AlN, Li_Al–Sc_Al complex, charge +1, spin 3/2, about Cs symmetry, nucleus: N with 3 Al at 1.89 to 1.92 Å and 1 Li at 2.07 Å, 3.53 Å from the atom with the most spin, mean of 2 alike by HSE06 → principal ¹⁴N hyperfine value (smallest in size) -4.84 MHz, principal ¹⁴N hyperfine value (middle in size) -4.92 MHz, principal ¹⁴N hyperfine value (largest in size) 28.8 MHz, core-polarization part of the isotropic ¹⁴N hyperfine coupling -11.2 MHz
h-BN (P63/mmc), B on N's site, at the measured lattice, charge -1, spin 1/2, about C3v symmetry, nucleus: N with 3 B at 1.44 to 1.45 Å, 4.08 Å from the atom with the most spin, mean of 3 alike by HSE06 → principal ¹⁴N hyperfine value (smallest in size) 0.17 MHz, principal ¹⁴N hyperfine value (middle in size) 0.18 MHz, principal ¹⁴N hyperfine value (largest in size) 0.83 MHz, core-polarization part of the isotropic ¹⁴N hyperfine coupling -0.14 MHz
GaN, Ca_Ga–Mg_Ga complex, charge 0, spin 1, about C1 symmetry, nucleus: N with 3 Ga at 1.95 to 1.99 Å and 1 Ca at 2.27 Å, 3.85 Å from the atom with the most spin by HSE06 → principal ¹⁴N hyperfine value (smallest in size) -4.03 MHz, principal ¹⁴N hyperfine value (middle in size) -4.07 MHz, principal ¹⁴N hyperfine value (largest in size) 48.8 MHz, core-polarization part of the isotropic ¹⁴N hyperfine coupling -17.9 MHz